HSE06 hybrid DFT run on Ni2Mn3O8 (Pmn21) finished: HSE06 integrated intensity of the strongest infrared band = 1434 km/mol per formula unit, total IR intensity per unit volume (HSE06) = 87.63 km/mol per Å³, fraction of the total IR intensity in the strongest line (HSE06) = 13 %, highest Γ-point phonon frequency without LO–TO splitting (HSE06) = 762 cm^-1